crystal, symmetry, case, method, result
Cr8Ru5 intermetallic, R-3m, "(10-11) facet, d_slab = 11.8 Å", mBEEF, electronic density of states near the Fermi level (within about 0.2 eV) 1.083 states/eV per atom
Al4GaBN6, P3, -, DFT (r2SCAN), lattice parameter a 5.256 Å; c lattice constant 4.863 Å
Pb8Se3Te5, P-4m2, -, DFT (r2SCAN), theoretical widest DOS gap near the Fermi level E_F 0.648 eV; theoretical ε(lowest unoccupied) − ε(highest occupied) 0.648 eV
Ti2Hf3S4Se6, -, two-dimensional structure, rev-vdW-DF2, ionization potential (IP) 5.75 eV
calcium palladium antimonide (Ca2Pd3Sb4), I4/mmm, "neutral antimony vacancy defect (next to 2 Pd), periodic cell with 36 atoms", rev-vdW-DF2, electronic density of states near the Fermi level (within about 0.4 eV) 0.435 states/eV per atom
Hf2Cu2Ga intermetallic, P4/mbm, "(100) facet, d_slab = 13.0 Å", MACE-MPA-0 (machine-learned potential), surface energy 1.70 J m⁻²
Sc2Cu2Zn3 intermetallic, C2/m, "(100) facet, d_slab = 8.3 Å", DFT (r2SCAN), electronic density of states near the Fermi level (within about 0.2 eV) 0.681 states/eV per atom
manganese cobalt germanide (MnCo2Ge), Fm-3m, "lutetium replacing manganese, 1 of 8 replaced", r²SCAN+rVV10, energy of substitution 0.62 eV